DFT results

amorphous form of Ga2O3, Ga atom (neighbours O at 1.85, 1.85, 1.92, 1.93 and 2.14 Å; nearest metal Ga at 2.93 Å; 4.98 Å from the defect) at an O vacancy holding one H (charge 0; as H on metal; the missing O was bonded to 3 Ga; nearest metals Ga at 1.7 Å, Ga at 1.8 Å, Ga at 1.9 Å, Ga at 3.3 Å and Ga at 3.3 Å)
functional: DFT (r2SCAN)
remark: not checked against measurements; a learned potential made the glass; this method's Ga and In couplings were 30 to 70% too small in two measured radicals; the isotropic part lacks core polarization; this form is never the stable one in HSE06
isotropic average Tr(A)/3 of the ⁶⁹Ga hyperfine tensor: 67.8 MHz
⁶⁹Ga hyperfine tensor principal component with the smallest absolute value: 66.1 MHz
intermediate-magnitude ⁶⁹Ga A-tensor principal component: 66.3 MHz
largest-magnitude ⁶⁹Ga A-tensor principal component: 71.2 MHz

β-Si3N4(0001) surface with 6.0 NH2 and 6.0 NH groups per nm², etch step (*N)2Si(OH)2 + H2O(g) → (*N)Si(OH)3 + *NH (H2O breaking the Si-N back bond; once the site has reacted with 1 H2O; the site also has a dative bond to *NH2), in-plane supercell area: 1.50 nm2
functional: r2SCAN+rVV10
Bader charge of the reacting N atom at the transition state: -2.26 e
Bader charge of the reacting Si atom at the transition state: 3.24 e
Bader charge of the reacting O atom at the transition state: -1.35 e
Bader charge of the reacting H atom at the transition state: 0.59 e

cubic BAs in F-43m, #216, F substitutional on As (FAs)
functional: hybrid DFT (HSE06)
nearest-neighbour F–B distance, charge state +1: 1.41 Å
Δr(F) from the lattice site, q = +1: 0.66 Å
nearest-neighbour F–B distance, charge state 0: 1.40 Å
Δr(F) from the lattice site, q = 0: 0.71 Å
nearest-neighbour F–B distance, charge state -1: 1.39 Å
Δr(F) from the lattice site, q = -1: 0.73 Å

product complex of the gas-phase protolysis Pt(MeCp)(CH3)3 + N2H4 → Pt(NH2NH)(CH3)3 + MeCpH, singlet; MeCpH: 1-methylcyclopentadiene
functional: ωB97X-D3(BJ)
entropy with respect to the infinitely separated reactants (298 K, 1 bar): -194.9 J/(mol K)
length of the extra carbon-nitrogen bond connecting the two reaction partners: 4.12 Å
C-N MBO (additional reactant–reactant bond): 0.13
total Hirshfeld charge of the reactant 1 fragment: 0.07 e

in-plane V_Se–V_Se divacancy in free-standing monolayer 1T-ZrSe2
functional: dielectric-dependent range-separated hybrid r2SCAN
remark: a shallow level, mostly set by the cell's size; depends on the cell's size; such values missed their lab check
donor level (+1/0) above Ev: 1.35 eV
donor level (+1/0) below Ec: 0.47 eV
absolute (+1/0) transition level (vacuum level = 0): -5.14 eV

low-density amorphous InGaZnO4 (5.24 g/cm³), Zn atom (neighbours O at 1.93, 1.96 and 2.00 Å; H at 1.62 Å; nearest metal Ga at 2.95 Å; 1.62 Å from the defect) at an O vacancy holding one H (charge +1; as H on metal; the missing O was bonded to 1 Ga and 2 Zn; nearest metals Ga at 1.6 Å, Zn at 2.0 Å, Zn at 2.1 Å, Zn at 3.4 Å and Ga at 3.6 Å)
functional: DFT (r2SCAN)
remark: such values missed their lab check; a learned potential made the glass
zinc-67 quadrupolar coupling C_Q: -12.6 MHz
quadrupolar asymmetry parameter ηQ: 0.62

amorphous SiO2 with 4.1×10¹⁴ OH/cm², reaction C4H12NOSi* + H* → C4H13NOSi at a full inhibitor layer of bis(dimethylamino)dimethylsilane (bound by SiMe2(NMe2)2 + H* → SiC4H12N* + C2H7N; 2.1 per nm²), 1.45 nm² periodic slab model
functional: HSE06-D3(BJ)//r2SCAN+rVV10
remark: r2SCAN+rVV10 missed its lab check on layers' densities and losses; one patch of a glass that a learned potential made; the adsorbed product is no minimum; the slab has a lower form
heat of reaction at the DFT energy level (ΔE), to adsorbed products: 1.77 eV
by-product desorption energy: 0.67 eV

substitutional antimony impurity on a host site 0.7 Å below the stepped (321) face of molybdenum
functional: rev-vdW-DF2
h_Sb above the clean-surface top atomic plane: -0.13 Å
Δr(Sb) relative to the lattice site: 0.65 Å
shortest Sb–Mo distance: 2.78 Å
q_Bader(Sb): -0.34 e
greatest distance moved by a host atom: 0.08 Å

gas-phase reaction Al(EtCp)(CH3)2 → Al(CH3)3 + cyclo[C(CH2)CHCHCHCH]
functional: PBE0-D3(BJ)
remark: the same calculation in ωB97M-V missed its lab check on main-group barriers; a bond opens before this saddle, over an unknown barrier
ΔH‡ at 298 K for one step: 189.4 kJ/mol
activation entropy at 298 K and 1 bar (one step): -14 J/(mol K)

fluorite-type ScH2, r2SCAN-relaxed structure
functional: LAK + Boltzmann transport with a constant mean free path
remark: not checked against measurements
transverse orbital magnetoresistance Δρ/ρ at Bλ = 100 T nm (averaged over three axes): 0.047 %
transverse orbital magnetoresistance Δρ/ρ at Bλ = 1000 T nm (averaged over three axes): 4.2 %
orbital Δρ/ρ (B ∥ I, three-axis average, Bℓ = 100 T nm): 0.058 %
orbital Δρ/ρ (B ∥ I, three-axis average, Bℓ = 1000 T nm): 4.9 %

product complex for the gas-phase abstraction reaction WF6 + H → WF5 + HF, in the doublet electronic state
functional: ωB97X-D3(BJ)
entropy with respect to the infinitely separated reactants (298 K, 1 bar): -52.8 J/(mol K)
total Hirshfeld charge of the reactant 1 fragment: -0.26 e
Nα − Nβ on the first reactant fragment: 1.00

the aqueous cleavage of the Ge-Si bond of Ge(OSiH3)2(SiH3)-SiH3 (a cluster model of SiGe under its native oxide) by OH⁻, 3 further explicit waters, etchant at 1 mol/L, associative path
functional: ωB97M-V/SMD//B3LYP-D4
remark: this method missed its lab check; no saddle was found, so a constrained structure stands in for it
TS2 electronic energy (Ge-Si bond breaks, vs. free reactants): 3.4 kJ/mol

CH3OH adsorbate on the silicon-terminated (112) face of tetragonal-phase WSi2
functional: r2SCAN+rVV10//rev-vdW-DF2
remark: the same calculation in rev-vdW-DF2 missed its lab check
adsorption energy (negative values indicate binding): -0.87 eV
formation energy taking CH4(g), H2O(g) and H2(g) as reference states: 0.41 eV

cubic Y2O3 in Ia-3, #206, missing O atom (VO), net spin moment: 0 μB for charge 0, 1 μB for charge -1
functional: HISS
remark: the host also self-traps holes; such values missed their lab check
vertical transition energy for radiative hole capture, initial charge state -1: 5.23 eV

bare TiN (100) substrate, Cl atom (bonded to Ti of the surface) of reacted SiMe3Cl (split into C3H9Si (on N and Ti) and Cl (on Ti)), adsorbed at an areal density of 0.86/nm²
functional: r2SCAN ΔSCF on r2SCAN+rVV10 geometries
remark: not checked against measurements; other products may be lower
core-level Cl 2p3/2 binding-energy shift (relative to Cl bonded to Si in gaseous SiMe3Cl, after adding the adsorbate-free surface's work function): -4.38 eV
initial-state part of the Cl 2p3/2 shift (relative to Cl bonded to Si in gaseous SiMe3Cl, after adding the adsorbate-free surface's work function): -1.96 eV
final-state (screening) part of the Cl 2p3/2 shift (relative to Cl bonded to Si in gaseous SiMe3Cl, after adding the adsorbate-free surface's work function): -2.42 eV

the aqueous oxidation of the Ge-Si bond of Ge(SiH3)F2-SiH3 (a cluster model of SiGe) by peracetic acid, 3 further explicit waters, etchant at 1 mol/L, multistep oxidation
functional: ωB97M-V/SMD//B3LYP-D4
remark: this method missed its lab check; ωB97M-V's barriers for Ge and SiGe are far above those from measured etch rates
gas-phase electronic contribution to ΔG‡ at 25 °C: -11.0 kJ/mol
implicit solvation contribution to the free energy barrier at 25 °C: 16.0 kJ/mol
ΔZPVE term in ΔG‡ (25 °C): 4.0 kJ/mol
thermal correction to ΔH‡ at 25 °C (ZPE not included): -1.7 kJ/mol
entropic contribution (−TΔS‡) to the Gibbs free energy of activation at 25 °C: 56.0 kJ/mol

isolated He atom on a free-standing pristine graphene sheet, at the transition state for permeation
functional: r2SCAN+rVV10
total spin magnetic moment: 0.00 μ_B

interstitial H near the Al2O3/GaN(0001) interface, 4.6 Å into amorphous Al2O3 from interface 2, N face (000-1) of GaN against Al2O3, bonded to 1 O at charge +1 and to 1 Al at charge -1
functional: hybrid DFT (HSE06)
remark: one site in one model
net spin magnetic moment in charge state 0: 1 μ_B
partial charge of the hydrogen atom from intrinsic atomic orbitals, charge state 0: 0.07 e
largest atomic Hirshfeld spin population, on H, charge state 0: 0.48 μ_B

reaction Ir(CH2CHCH)(CO)3* → Ir(CO)3* + CH2CHCH* on Si-terminated IrSi(011) (axes b < a < c)
functional: harmonic transition-state theory on rev-vdW-DF2
remark: this method missed its lab check on barriers; a lower path, on which other bonds change too, may exist
log₁₀ of the forward rate constant kf (s⁻¹) at 200 °C: 4.0
log₁₀ of the forward rate constant kf (s⁻¹) at 300 °C: 5.3
log₁₀ of the forward rate constant kf (s⁻¹) at 400 °C: 6.3
300 °C reverse rate constant per site at unit coverages, log10(k/s⁻¹): -4.6

gaseous TiF4(PMe3), name: tetrafluoro(trimethylphosphine)titanium
functional: ωB97M-V without VV10//ωB97X-D3(BJ)
remark: not checked against measurements
orientationally averaged static electronic polarizability: 14.8 Å^3

uncovered (111) face of iridium, surface Ir atom (bonded to 9 Ir, and to Ru of the adsorbate; level with the adsorbate-free surface's top heavy atom) beside intact adsorbed RuO4, adsorbed at an areal density of 0.98/nm²
functional: r2SCAN+rVV10
remark: at best metastable, as a reacted form is lower
d_min(Ir–Ir): 2.65 Å
length of the longest iridium–iridium bond: 2.87 Å
bond length between surface Ir and adsorbate Ru: 2.56 Å

symmetric Σ33 [1-10] (554) tilt GB of fcc-Cu
functional: DFT (PBEsol)
remark: the same calculation in r2SCAN missed its lab check; may depend on the cell's size
grain boundary formation energy: 0.583 J/m^2

RuO3 on O-precovered Ru(0001) (9.8 O/nm²), periodic surface cell of 1.02 square nanometres
functional: optB88-vdW//rev-vdW-DF2
remark: the same calculation in rev-vdW-DF2 missed its lab check on clean surfaces
adsorption energy (negative values indicate binding): -3.24 eV
adsorption energy penalty vs. the clean surface (positive = weaker binding): 1.63 eV

acid hydrolysis of the Si–C bond in Si(CH2SiH3)2F-CH2SiH3 (a cluster model of SiC or SiCO) by H3O⁺ in aqueous solution, direct mechanism with no adduct intermediate, 3 additional explicit waters, etchant concentration 1 mol/L
functional: LC-ωPBE-D3(BJ)/SMD//B3LYP-D4
remark: this method missed its lab check; no saddle was found, so a constrained structure stands in for it; probably too high, as the hydronium must stay beside the bond
Gibbs energy of the second transition state relative to the separated reactants (Si-O forms, Si-C breaks and H transfer, 25 °C): 170.6 kJ/mol